| crystal | space group | system | method | remark | result |
|---|---|---|---|---|---|
| Y3GaS6 | Cmc21 | (221) surface | r2SCAN+rVV10 | - | surface energy 0.74 J/m2 |
| tetragonal GaMoO4 | No. 109 | - | r2SCAN+U | - | lowest optical vibration at Γ 143 cm⁻¹ |
| Rb2InGe4As7 | Cm | - | hybrid DFT (HSE06) | k-mesh untested | mean lattice thermal conductivity with one isotope of each element at 300 K by the Boltzmann equation in HSE06 1.29 W/(m K) |
| Cu5V2O10 | P21/c | - | Meep, on r2SCAN+U with the gap of HSE06 | - | wire grid's extinction ratio at 193 nm 36.6 dB; wire grid's transmittance at 193 nm 27 % |
| monoclinic Ho5S7 | No. 12 | wavelength: 633, thickness: 10 | DFT (PBEsol) | - | contrast of the reflectance between polarisations at 633 nm 6 points; mean absorption of a small sphere in water from 400 to 700 nm 2.9 μm² per μm³; mean absorption of a small sphere in water from 700 to 1350 nm 8.3 μm² per μm³; mean ε2 of the transitions between bands from 800 to 2500 nm 3.5 |
| zincblende beryllium selenide | - | - | r2SCAN+rVV10 | - | volume 17.1 Å³/atom |
| orthorhombic Ag6CdMg | No. 25 | - | DFT (r2SCAN) | - | net moment 0.00 μB/atom |
| trigonal Hf5K4O12 | No. 164 | (10-11) surface plane | DFT (r2SCAN) | - | surface energy 1.00 J/m2 |